DFT results

The (10-17) surface of WB2 (R-3m) (slab: large) was studied in learned potential, on a structure that it relaxed and DFT didn't, where its adsorption energy of H2O predicted by a machine-learned interatomic potential on its own optimized structure, with no DFT optimization equals -0.87 eV, its adsorption energy of NH3 predicted by a machine-learned interatomic potential on its own optimized structure, with no DFT optimization equals -1.52 eV and its MLIP adsorption energy difference (H2O minus NH3) on an MLIP-relaxed structure without DFT relaxation equals 0.65 eV.